Formula; Space group; Method; Remark; ΔE_mix vs. Immm Hf₂Zr₂TiN₅ and Immm Hf₂V₂TiN₅ [meV atom⁻¹]
orthorhombic Hf₂ZrVTiN₅; Imm2, no. 44; LAK; doubtful: it includes the strain energy of another functional's geometry; 4.164